DFT results

r²SCAN predicts that polar orthorhombic (Pca21) ZrO2 with Sc on 12.5% of the cation sites and Ta on 12.5% of the cation sites (stress-free, one quasi-random Zr24Sc4Ta4O64 cell, uniform polarization reversal through the tetragonal structure) (remark: not checked against measurements) has a polarisation switching barrier of 48.4 meV per formula unit, an energy of the switched state relative to the initial state, with the dopant sites unchanged of -0.4 meV per formula unit and a half the switched polarization along c of 51.8 μC/cm2.
harmonic transition-state theory on rev-vdW-DF2 gives the dissociation of adsorbed CH into C and H adatoms on Mo(110) with 10.7 preadsorbed O atoms per nm² (lateral cell area: 1.12 nm²) (remark: this method missed its lab check on clean surfaces' barriers; the layer has a lower arrangement that the search missed; the layer rearranges into a higher form than its reference, and a lower one may exist) a log10 of the rate constant of the forward reaction in s⁻¹ at 200 °C of 3.8, a log10 of the rate constant of the forward reaction in s⁻¹ at 300 °C of 5.4 and a log10 of the rate constant of the forward reaction in s⁻¹ at 400 °C of 6.6.
harmonic transition-state theory on optB88-vdW//rev-vdW-DF2 gives the dissociation step O$_{2}$(a) → 2 O(a) over Rh(111) with a Cp ligand density of 1.3 nm⁻² (lateral cell area: 1.57 nm²) (remark: the same calculation in rev-vdW-DF2 missed its lab check on clean surfaces' barriers) a log10 of the rate constant of the forward reaction in s⁻¹ at 200 °C of 12.6, a log10 of the rate constant of the forward reaction in s⁻¹ at 300 °C of 12.7, a log10 of the rate constant of the forward reaction in s⁻¹ at 400 °C of 12.7 and a log10 k$_{b}$ (s⁻¹ per site, unit coverages) at 300 °C of -9.6.
r²SCAN predicts that polar orthorhombic (Pca21) ZrO2 with Sr on 3.12% of the cation sites and compensating vacancies on 1.56% of the O sites ((001) film at -3% biaxial strain, one quasi-random Zr31SrO63 cell, single domain, axis 1 the long one and 3 along the polarization as counted from fluorite) (remark: not checked against measurements; functionals disagree widely) has a piezoelectric constant e$_{33}$ of -0.45 C/m².
HSE06 predicts that interstitial H in the near-interface region of a pseudomorphic Al$_{0.25}$Ga$_{0.75}$N/GaN(0001) heterostructure (5.2 Å into the Al0.25Ga0.75N from interface 2, the N face, (000-1), of GaN against Al0.25Ga0.75N, bonded to 1 Ga + 1 N at charge +1, bonded to 3 Ga at charge -1) (remark: one site in one model; shallow levels aren't counted) has a preferred charge state in the p-type limit (Fermi level at the GaN VBM) of 1 e and a thermodynamically stable charge state at E$_{F}$ = E$_{CBM}$ in GaN of -1 e.
scalar-relativistic LDA predicts that a neutral In atom interacting with a neutral Pb atom in vacuum (lowest potential curve found, separated-atom asymptote set to zero) (remark: not checked against measurements; lacks spin-orbit coupling, which matters here) has a V(r = 1.2 Å) of 142.1 eV, a V(r = 1.3 Å) of 91.40 eV, a V(r = 1.4 Å) of 58.76 eV, a V(r = 1.5 Å) of 37.71 eV, a V(r = 1.6 Å) of 24.02 eV and a V(r = 1.8 Å) of 9.095 eV.
ωB97M-V//ωB97X-D3(BJ) predicts that the unimolecular decomposition of CFI(g) to CI(g) and F(g) (remark: not checked against measurements) has a dissociation energy at 0 K of 5.04 eV.
rev-vdW-DF2 gives the elementary step CH$_{3}$C(O)CHC(CH$_{2}$)O* + O* → CH$_{2}$C(O)CHC(CH$_{2}$)O* + OH* on Ru(10$\bar{1}$1) a d(C–H) at the transition state for the bond being cleaved of 1.50 Å, a d$_{TS}$(H-O), forming bond of 1.33 Å, a ν$_{imag}$ of the transition state (magnitude, slab frozen) of 1492 cm-1, a net Bader charge on the adsorbate in the activated complex of -1.80 e and a ZPE difference between transition state and initial state of -0.17 eV.
r²SCAN+rVV10 predicts that the reaction Cu* + 2 Hhfac(g) → Cu(hfac)2(g) + H2(g) at the added Cu atom (originally bonded to 3 Cu) on Cu(111) with an adatom (1.37 nm² cell) (remark: not checked against measurements) has an overall reaction energy per removed atom of -0.17 eV.
LAK predicts that the La-Rh compound LaRh [Cmcm] (r²SCAN geometry, a < c < b setting) has a product of bulk resistivity and electron mean free path for current along a, with constant mean free path of 29.3 ×10⁻¹⁶ Ω m², a b-axis ρ₀λ figure of merit in the constant-mean-free-path approximation of 40.7 ×10⁻¹⁶ Ω m², a ρ₀λ product along c (constant mean free path approximation) of 22.7 ×10⁻¹⁶ Ω m² and a resistivity times electron mean free path (same λ for all states, from the directional mean of the conductivity) of 29.2 ×10⁻¹⁶ Ω m².
HSE06 gives beryllium replacing silicon (Be$_\text{Si}$) in alpha-quartz SiO$_{2}$ [P3$_{2}$21] (charge -1, spin 1/2, about C1 symmetry, nucleus: O with 1 Si at 1.62 Å and 1 Be at 1.64 Å, 2.27 Å from the atom with the most spin) a l = 1 component of the spin population in the atom's PAW sphere of 0.391 electrons.
r²SCAN on r²SCAN+rVV10 geometries predicts that one NO molecule in amorphous SiOC (9 at.% C, no H, modeled as Si$_{42}$C$_{10}$O$_{64}$) (remark: not checked against measurements; the glass is a bond-switching model; the search can miss sites where the gas takes an electron or reacts) has an insertion energy at the most favorable site (from the gas phase, negative when bound, median across 5 cells) of -0.14 eV.
HSE06 on r²SCAN+rVV10 geometries gives ZrO$_{2}$, antipolar o-phase (Pbca), Si on 3.12% of cation sites, 3.12% of O sites vacant and uncompensated (zero stress, one Zr$_{31}$SiO$_{62}$ special quasirandom structure (SQS)) (remark: not checked against measurements) a theoretical band-gap energy (counting any defect levels) of 1.94 eV.
rev-vdW-DF2 on r²SCAN+rVV10 geometries predicts that a single Mo atom on unsupported pristine monolayer hexagonal BN at 6% equibiaxial tensile strain (remark: not checked against measurements; assumes that the spin changes freely) has a barrier to cross the sheet from its landing position of 2.66 eV.
r²SCAN+rVV10 gives WCl5 adsorbed on a full inhibitor layer of aniline (bound by aniline → C6H6N* + ½ H2; 2.0 per nm²), less one molecule per cell, on clean W(110) surface (slab cell with a surface area of 1.48 nm²) a shortest distance from the molecule's Cl to the surface's W of 2.48 Å, a d$_{min}$(W_mol–W_surf) of 2.63 Å, a vertical position of the precursor's W atom relative to the topmost non-hydrogen atom of the unperturbed layer, positive above of -0.2 Å and a net Bader charge on the adsorbed molecule of -1.84 e.
r²SCAN+rVV10 predicts that layered hexagonal AlN co-doped with 16.7 cat% Mg and 8.33 cat% Ta, held flat (in-plane lattice fixed to that of wurtzite (0001) at -1% biaxial strain, one Al$_{36}$Mg$_{8}$Ta$_{4}$N$_{48}$ special quasirandom structure) (remark: not checked against measurements) has an a-axis length of 3.148 Å and a c of 4.484 Å.
B2GP-PLYP-D3(BJ)//ωB97X-D3(BJ) gives the gas-phase dissociation OiPr → Me2CO + H (parent molecule: isopropoxyl radical) (remark: not checked against measurements) a dissociation energy at 0 K of 0.37 eV.
r²SCAN predicts that an H atom (neighbours Zn at 1.71 Å (which has 3 O), Zn at 2.00 Å (5 O); nearest O at 2.22 and 2.42 Å) with the most spin in its sphere at interstitial H (charge 0; as H on metal; nearest metals Zn at 1.7 Å, Zn at 2.0 Å, Ga at 2.7 Å, Zn at 2.9 Å and In at 3.2 Å) in amorphous InGaZnO4 (remark: a learned potential made the glass; this form is never the stable one in HSE06) has an isotropic hyperfine constant A$_{iso}$ of ¹H of 886 MHz, a ¹H hyperfine interaction along the principal axis of weakest coupling of 882 MHz, a ¹H A-tensor principal value (middle by absolute value) of 885 MHz and a largest-magnitude principal value of the ¹H hyperfine tensor of 890 MHz.
r²SCAN predicts that an O atom (bonded to 1 In, 1 Ga and 1 Zn; 2.76 Å from the defect) at an O vacancy (charge 0; the missing O was bonded to 1 In and 2 Ga; nearest metals In at 1.5 Å, Ga at 1.7 Å, Ga at 2.8 Å, Zn at 3.2 Å and Zn at 3.3 Å) in amorphous In-Ga-Zn oxide (In:Ga:Zn = 2:1:1) (remark: not checked against measurements; a learned potential made the glass; with the core hole its sign may differ) has an initial-state contribution to the O 1s binding energy shift from the average over O atoms in the defect-free film of 0.23 eV and an initial-state chemical shift of the O 1s XPS binding energy from the same atom's defect-free value of 0.21 eV.
RPA@PBEsol//r²SCAN+rVV10 gives aniline adsorbed on TiN(111), with a full layer of O in the places of the next N, and H on one O in three (molecular adsorbate, areal density 1.08 nm⁻²) (remark: not checked against measurements; an idealized termination) a ΔE$_{ads}$ (negative means binding) of -0.79 eV.
r²SCAN + T-matrix and Boltzmann transport predicts that sodium replacing silicon (Na$_\text{Si}$) in 4H-SiC [P6$_{3}$mc] (4H, Si(k) site, neutral charge state, 3 unpaired electrons, defect concentration 1×10²⁰ cm⁻³, directionally averaged) (remark: this method missed its lab check; leaves out scattering by the defect's spin or reorientation; the change in the bonds probably reaches beyond the atoms calculated) has a relative decrease in lattice thermal conductivity κ$_{L}$ at 300 K of 58 % and an added lattice thermal resistivity Δ(1/κ$_{L}$) at 300 K of 3.3 m K/kW.
r²SCAN+rVV10 predicts that CHF$_{3}$ precursor or reactant on a fluorinated monoclinic ZrO$_{2}$($\bar{1}$11) surface with 18.0 fluorine atoms per nm² (molecular adsorbate, areal density 0.75 nm⁻²) (remark: the surface is metastable, as it has a lower form) has a closest bonding distance of adsorbate F to surface Zr of 2.61 Å, a largest adsorption-induced change in C-F bond length of 0.052 Å and a largest adsorption-induced change in C-H bond length of -0.003 Å.
ωB97M-V//ωB97X-D3(BJ) gives the gas-phase dissociative electron attachment e⁻ + CuCl(NMe3) → Cu(NMe3) + Cl⁻ (remark: not checked against measurements) a 0 K thermochemical threshold energy of 1.45 eV.
r²SCAN gives As on Ge's site next to P on Ge's site in diamond-cubic Ge [Fd-3m] (at the measured lattice, charge 0, atom: As with 3 Ge at 2.47 Å, part of the defect) a QTAIM atomic charge of As in the ground state of -0.32 e.
r²SCAN predicts that an O atom (bonded to 1 In and 3 Zn; 3.50 Å from the defect) at an O vacancy holding two H (charge +2; as one H on metal and a hydroxyl; the missing O was bonded to 2 Ga and 1 Zn; nearest metals Ga at 1.8 Å, Zn at 1.9 Å, Ga at 2.0 Å, Ga at 3.2 Å and Ga at 3.4 Å) in amorphous mixed oxide of indium, gallium and zinc in the atomic proportions 1:1:4 (remark: such values missed their lab check; a learned potential made the glass) has a C_Q (e²qQ/h) of ¹⁷O of 3.52 MHz and an EFG tensor asymmetry of 0.07.
HISS gives interstitial Cl in non-crystalline In-Zn oxide of metal ratio In:Zn = 1:5 (at a site where it rests at charge -1 as a chloride ion, with Cl bonded to Zn at 2.55 Å, In at 2.55 Å, Zn at 2.77 Å, Zn at 2.81 Å, Fermi level at the conduction band minimum, against ½Cl2) (remark: a learned potential made the glass; not checked against measurements; one site in one model; includes a lasting rearrangement of the glass) a formation energy in charge state -1 of -1.62 eV.
PBEsol ΔSCF on r²SCAN+rVV10 geometries gives a C atom (in a molecule with no bond to the surface; bonded to 2 O and C) of intact adsorbed CF3COOH on amorphous Al$_{2}$O$_{3}$ surface with OH at an areal density of 7.2 nm⁻² (adsorption density 0.90 nm⁻²) (remark: its lab check passed, but had no case like this; one small patch, and a learned potential made the glass; the surface is metastable, as it has a lower form; at best metastable, as a reacted form is lower; less sure, as electrons probably drifted into a level that the hole pulls down) a C 1s binding energy (referenced to the vacuum level of the adsorbate-free surface, calibrated to one measured line) of 294.41 eV.
B2GP-PLYP-D3(BJ)//ωB97X-D3(BJ) predicts that the gas-phase dissociative ionization e⁻ + Mo(NtBu)2Br2 → Mo(NtBu)2Br + Br⁺ + 2 e⁻ (remark: not checked against measurements; spin-contaminated) has a 0 K thermochemical threshold energy of 15.73 eV.
r²SCAN predicts that wurtzite ZnO co-doped with Li (25% of cation sites) and Al (25% of cation sites) (0 GPa, Zn$_{24}$Li$_{12}$Al$_{12}$O$_{48}$ quasirandom supercell, single configuration, one polar domain) (remark: the same calculation in r2SCAN+rVV10 missed its lab check) has a piezoelectric tensor component d$_{33}$ of 11.8 pm/V, a piezoelectric tensor component d$_{31}$ of -5.5 pm/V, a piezoelectric tensor component d$_{15}$ of -10.7 pm/V and an effective piezoelectric coefficient d33,f of a clamped film along c of 7.11 pm/V.
ωB97X-D3(BJ) gives gaseous LaCl3(C2H4)⁻ (doublet, anion of: trichloro(ethylene)lanthanum) a min ∠Cl-La-Cl of 107 degrees and a largest ∠Cl–La–Cl of 116 degrees.
PBE0-D3(BJ)//ωB97X-D3(BJ) predicts that gaseous SO(OH)2 (name: sulfurous acid) (remark: not checked against measurements) has an adiabatic EA with the anion optimized to a complex of weakly interacting fragments of 1.92 eV and an anion vertical detachment energy (anion consists of loosely bound fragments) of 2.33 eV.
r²SCAN gives amorphous Ga2O3 (remark: a learned potential made the glass) an average Bader net atomic charge of Ga of 1.98 e and an average Bader net atomic charge of O of -1.32 e.